Computed values

We ran PBEsol on Ba4Pd4LiAg3Zn4 (R3m) and found that its ΔE$_f$ is -0.4 eV atom⁻¹.

We ran r2SCAN on CsRbZn$_2$P$_2$ (P$\bar{3}$m1) and found that its ΔE$_f$ is -0.5 eV atom⁻¹.

We ran LDA on Na$_2$CdTiO$_4$ (I$\bar{4}$) (remark: doubtful: it includes the strain energy of another functional's geometry) and found that its ΔE$_f$ is -2.2 eV atom⁻¹.

When Cs$_2$RbKCd$_4$Sb$_2$As$_2$ (P1) is calculated with LDA (remark: doubtful: it includes the strain energy of another functional's geometry), the ΔE$_f$ is -0.4 eV atom⁻¹.

When W$_2$V$_2$S$_2$Te$_5$Se (Cm) is calculated with rev-vdW-DF2, the ΔE$_f$ is -0.4 eV atom⁻¹.

We ran HSE06 on Sc$_6$BiO$_{12}$ (R$\bar{3}$) (remark: doubtful: it includes the strain energy of another functional's geometry) and found that its ΔE$_f$ is -3.0 eV atom⁻¹.

We ran HSE06 on ScRhPtIn (I$\bar{4}$m2) (remark: doubtful: it includes the strain energy of another functional's geometry) and found that its ΔE$_f$ is -1.1 eV atom⁻¹.

We ran MACE-MPA-0 (machine-learned potential) on C$_4$N$_2$H$_{12}$Br (P2$_1$/c) and found that its ΔE$_f$ is -0.4 eV atom⁻¹.

We ran r2SCAN on Sr$_4$Mn$_3$ReSi$_4$ (I$\bar{4}$2m) and found that its ΔE$_f$ is -0.4 eV atom⁻¹.

We ran vdW-DF3-opt1 on LaYRuCu (F$\bar{4}$3m) (remark: doubtful: it includes the strain energy of another functional's geometry) and found that its ΔE$_f$ is -0.2 eV atom⁻¹.

We ran HSE06 on Zr$_2$V$_3$Ru (P6$_3$/mmc) (remark: doubtful: it includes the strain energy of another functional's geometry) and found that its ΔE$_f$ is -0.3 eV atom⁻¹.

When a 2D slab of TiNiSnS$_3$ (P2$_1$/m) (layer count 1) is calculated with rVV10, the ΔE$_f$ is -0.8 eV atom⁻¹.

When Ti6PdSb (Pm-3) is calculated with r2SCAN-L (remark: doubtful: it includes the strain energy of another functional's geometry), the ΔE$_f$ is -0.3 eV atom⁻¹.

When TaNb$_7$N$_{12}$ (Pm) is calculated with PBEsol, the ΔE$_f$ is -1.1 eV atom⁻¹.

We ran PET-MAD-S 1.6 (machine-learned potential) on Mg$_6$Zr$_3$Sc$_5$ (Amm2) and found that its ΔE$_f$ is 0.0 eV atom⁻¹.

We ran optB88-vdW on LaY$_5$Al$_4$ (P4/mmm) (remark: doubtful: it includes the strain energy of another functional's geometry) and found that its ΔE$_f$ is -0.4 eV atom⁻¹.

When Ti$_5$Mo$_2$C$_7$ (R$\bar{3}$m) is calculated with r2SCAN, the ΔE$_f$ is -0.8 eV atom⁻¹.

When SrMgHfPt$_2$ (I$\bar{4}$m2) is calculated with PBEsol, the ΔE$_f$ is -0.8 eV atom⁻¹.

We ran r2SCAN+SOC on Ti2MoGe2Si4 (C222) and found that its ΔE$_f$ is -0.4 eV atom⁻¹.

We ran LDA on CaAg$_2$Zn$_2$ (I4/mmm) (remark: doubtful: it includes the strain energy of another functional's geometry) and found that its ΔE$_f$ is -0.2 eV atom⁻¹.

We ran HSE06 on BaSr$_2$Pd (Cmcm) (remark: doubtful: it includes the strain energy of another functional's geometry) and found that its ΔE$_f$ is -0.4 eV atom⁻¹.

We ran PBEsol on RbAuS$_2$ (P4/mbm) and found that its ΔE$_f$ is -0.6 eV atom⁻¹.

When HfTi$_3$Ga$_2$Si$_4$ (Cm) is calculated with PBEsol, the ΔE$_f$ is -0.6 eV atom⁻¹.

When tantalum(IV) selenide (R$\bar{3}$m) is calculated with optB88-vdW, the ΔE$_f$ is -0.8 eV atom⁻¹.